* HgGaS2Cl in Pnnm: r2SCAN+rVV10 net magnetic moment 0.00 μB/atom
* Mn5Rh4Au4Sn in #59: DFT (r2SCAN) (remark: the magnetic order is undecided) net magnetic moment 1.63 μB/atom
* RbCoO2 in #122: hybrid DFT (HSE06) net magnetic moment 0.00 μB/atom
* Nb13N16 in #223: DFT (r2SCAN) net magnetic moment 0.00 μB/atom
* Ba2RhZn in #194: r2SCAN+rVV10 (remark: the magnetic order is undecided) net magnetic moment 0.14 μB/atom
* Hf2Zr4Ru5Pt2 in I4/mmm: DFT (r2SCAN) net magnetic moment 0.00 μB/atom
* TlAl7P8S32 in P2: HSE06+D3 net magnetic moment 0.00 μB/atom
* Ag21Cd3Si7BO32 in R3: DFT (r2SCAN) (remark: the magnetic order is undecided) net magnetic moment 0.08 μB/atom
* NiCuBi6 in #31: DFT (r2SCAN) net magnetic moment 0.00 μB/atom
* LaCu5Sn in Pnma: DFT (r2SCAN) net magnetic moment 0.00 μB/atom
* Pt2GaP in #31: DFT (r2SCAN) net magnetic moment 0.00 μB/atom
* WCoSi in #40: DFT (r2SCAN) net magnetic moment 0.00 μB/atom